Calculations on Ta substituting for Nb in NbSiAs [P4/nmm] (1 in 8) with PBEsol yield a density of states within about 0.4 eV of the Fermi level of 0.237 states/eV per atom.

With PBE, we obtain for Mo₂CuNiAl₈ [P4/mmm, no. 123] a density of states within about 0.4 eV of the Fermi level of 0.196 states/eV per atom.

Calculations on a neutral silicon antisite on the nickel site (Si_Ni) in NiSi₂ [Fm3̄m, no. 225] (periodic cell with 24 atoms) with PBE yield a density of states within about 0.4 eV of the Fermi level of 0.293 states/eV per atom.

Calculations on Ta₃Mo₂CrN₆ [P3m1, no. 156] with r2SCAN yield a density of states within about 0.4 eV of the Fermi level of 0.422 states/eV per atom.

With r2SCAN, we obtain for substitutional antimony on the tellurium site (Sb_Te) (next to 3 Cd and 3 Mg) in CdMg₄SeTe₄ [R3̄m, no. 166] (site fraction 1/12) a density of states within about 0.4 eV of the Fermi level of 0.168 states/eV per atom.

With PBEsol, we obtain for substitutional nitrogen on the carbon site (N_C) (site 2 of 4) in ZrTa₂C₃ [P3̄m1, no. 164] (site fraction 1/18) a density of states within about 0.4 eV of the Fermi level of 0.281 states/eV per atom.

With SCAN, we obtain for TiNbB₄ [P3̄m1, no. 164] a density of states within about 0.4 eV of the Fermi level of 0.249 states/eV per atom.

With PBEsol, we obtain for substitutional carbon on the nitrogen site (C_N) in WRuN [P4/nmm, no. 129] (C doping level: 25%) a density of states within about 0.4 eV of the Fermi level of 0.633 states/eV per atom.

With PBE, we obtain for substitutional lead on the titanium site (Pb_Ti) (site 1 of 3) in HfTi₅N₆ [P1̄, no. 2] (site fraction 1/15) a density of states within about 0.4 eV of the Fermi level of 0.419 states/eV per atom.

Calculations on substitutional germanium on the antimony site (Ge_Sb) in La₂Sb [I4/mmm, no. 139] (doped with 10% germanium and biaxially strained by +1.6% in the (001) plane) with r2SCAN+D3(BJ) yield a density of states within about 0.4 eV of the Fermi level of 1.081 states/eV per atom.

With r2SCAN, we obtain for Ta₃HfTi₄Si₈ [Pmm2, no. 25] a density of states within about 0.4 eV of the Fermi level of 0.549 states/eV per atom.

Calculations on a neutral niobium vacancy (V_Nb) in γ′-NbCo₃ (periodic cell with 32 atoms) with PBEsol yield a density of states within about 0.4 eV of the Fermi level of 1.024 states/eV per atom, a spin polarisation near the Fermi level of -51.64 %, a net spin moment of the cell of 18.02 μB and a largest spin moment on one atom of 1.137 μB.

With PBEsol, we obtain for GeSi2C2Sn [P3m1] a density of states within about 0.4 eV of the Fermi level of 0.127 states/eV per atom.

With PBEsol, we obtain for CoWP [Pnma, no. 62] a density of states within about 0.4 eV of the Fermi level of 0.636 states/eV per atom.

Calculations on As substituting for N (next to 6 Ta) in TaWN2 [Pmm2] (1 in 12) with PBE yield a density of states within about 0.4 eV of the Fermi level of 0.380 states/eV per atom.

Calculations on PtTe [R3̄m, no. 166] with PBE yield a density of states within about 0.4 eV of the Fermi level of 0.469 states/eV per atom.